Computed values

| crystal | space group | system | theory | result | observed |
|---|---|---|---|---|---|
| Mn2Pt4P (manganese platinum phosphide) | I4/mmm, no. 139 | - | r²SCAN | density 14.54 g/cm3; formation energy with respect to competing phases 65 meV/atom; cohesion energy 5.26 eV per atom; D(EF) 0.23 per eV per atom | - |
| BaCoSi2O6 | Pmmm | - | r2SCAN+U | ΔHf -2.30 eV per atom | - |
| Sr2GeSe4 | Ama2 | - | r2SCAN+rVV10 | mh* along the heaviest direction 2.56 m0; vertical energy spacing from the valence band edge to the next band below 0.12 eV; minimum CB to CB+1 separation ΔE_min around the CBM 0.69 eV; closest approach in energy of the top valence band to the next lower band around the VBM 0.00 eV; largest effective mass of either carrier type along any direction 2.56 m0 | - |
| Ti-Au compound Ti2Au | I4/mmm, no. 139 | - | GGA-PBEsol | V/N 16.6 Å³/atom | - |
| lithium bromosodalite (Li4Al3Si3O12Br) | - | - | r2SCAN+rVV10 | ΔHf -2.95 eV per atom | - |
| Y-Mg-Sn compound YMgSn | Pnma, no. 62 | - | r²SCAN | V/N 25.4 Å³/atom | - |
| Zr2SeS2 | Immm | - | r²SCAN | net magnetization 0.00 μB/atom | - |
| Tl2HgBr4 (thallium mercury bromide) | P21, no. 4 | - | r2SCAN+rVV10 | ΔHf -0.76 eV per atom | - |
| CaSn2As2 (calcium tin arsenide) | R-3m, no. 166 | - | HSE06 with spin-orbit coupling | E_inv (HSE06, negative for inverted bands) -0.14 eV; Eg (HSE06+SOC) 0.00 eV; topological energy gap from the HSE06 hybrid functional 0.00 eV | - |
| Ge1 Te1 | Pnma, no. 62 | - | an independent-particle absorption spectrum (r2SCAN+rVV10, shifted to G0W0's gap) | spread in the absorption edge across light polarizations 0.10 eV; theoretical maximum solar cell efficiency for a film 500 nm thick 13.4 %; linear absorption coefficient at a wavelength of 1064 nm 0.41 per μm; birefringence value (Δn) at λ = 1064 nm 0.903; real refractive index (1064 nm) 4.49; calculated offset of the absorption edge above Eg 0.65 eV | Ge1 Te1 (R3m): refractive index = 6 |
| KLiBe2F6 | I4 | gap: HSE06, wavelength: 589, thickness: 500 | r2SCAN+rVV10 | calculated Kane energy at the minimum direct band gap 0.01 eV | - |
| Bi2 Cl1 Cs1 F6 | Pnnm, no. 58 | - | r2SCAN+rVV10 | density 6.27 g/cm3; formation energy with respect to competing phases 38 meV/atom; cohesion energy 3.82 eV per atom | - |